Simulation summary

## ordered Cd0.8Hg0.2Te0.2Se0.8 (space group Cm)
PBEsol results
alloy formation enthalpy from the Imm2 parent compounds Cd4HgTe5 and Cd4HgSe5: 10.57 meV atom⁻¹